* CdMg5S6 (space group P31m, #157): DFT-r2SCAN theoretical density 2.55 g cm⁻³, energy above the lowest-energy combination of other phases 19 meV per atom, cohesive energy 3.79 eV per atom